First-principles data

According to r2SCAN+rVV10 shifted to the HSE06 gap, C3S8 (space group P-1, triclinic) has a calculated onset above band gap of 0.44 eV, an onset of direct absorption at 10 per μm of 2.98 eV, a direct absorption at 589 nm of 0.00 per μm and an efficiency of an ideal solar cell 0.5 μm thick by direct absorption of 8.6 %. At the r2SCAN shifted to the HSE06 gap level, Na3ScTi2Se6 (space group C2/m, monoclinic) shows a calculated onset above band gap of 0.17 eV, an onset of direct absorption at 10 per μm of 2.05 eV, a direct absorption at 589 nm of 21 per μm and an efficiency of an ideal solar cell 0.5 μm thick by direct absorption of 23.3 %. According to r2SCAN shifted to the HSE06 gap, Sr4GeN4 (space group P2_1/c, monoclinic) has a calculated onset above band gap of 0.21 eV, an onset of direct absorption at 10 per μm of 2.76 eV, a direct absorption at 589 nm of 2.1 per μm and an efficiency of an ideal solar cell 0.5 μm thick by direct absorption of 20.4 %. At the r2SCAN+rVV10 shifted to the HSE06 gap level, Ca2SbBr (space group C2/c, monoclinic) shows a calculated onset above band gap of 0.38 eV, an onset of direct absorption at 10 per μm of 2.42 eV, a direct absorption at 589 nm of 3.2 per μm and an efficiency of an ideal solar cell 0.5 μm thick by direct absorption of 17.0 %. According to r2SCAN+rVV10 shifted to the HSE06 gap, Na4SnSe4 (space group P-42_1c, tetragonal) has a calculated onset above band gap of 0.20 eV, an onset of direct absorption at 10 per μm of 3.22 eV, a direct absorption at 589 nm of 0.00 per μm and an efficiency of an ideal solar cell 0.5 μm thick by direct absorption of 9.9 %. At the r2SCAN+U shifted to the HSE06 gap level, MnNb3O6 (space group C2/m) shows a calculated onset above band gap of 0.36 eV, an onset of direct absorption at 10 per μm of 0.88 eV, a direct absorption at 589 nm of 23 per μm and an efficiency of an ideal solar cell 0.5 μm thick by direct absorption of 7.6 %. At the r2SCAN+rVV10 shifted to the HSE06 gap level, SrGa2Te4 (space group Cccm, orthorhombic) shows a calculated onset above band gap of 1.24 eV, an onset of direct absorption at 10 per μm of 2.56 eV, a direct absorption at 589 nm of 0.21 per μm and an efficiency of an ideal solar cell 0.5 μm thick by direct absorption of 7.2 %. According to r2SCAN+rVV10 shifted to the HSE06 gap, Cs2Sr2BiP (space group P4mm, tetragonal) has a calculated onset above band gap of 0.36 eV, an onset of direct absorption at 10 per μm of 2.36 eV, a direct absorption at 589 nm of 2.8 per μm and an efficiency of an ideal solar cell 0.5 μm thick by direct absorption of 22.7 %.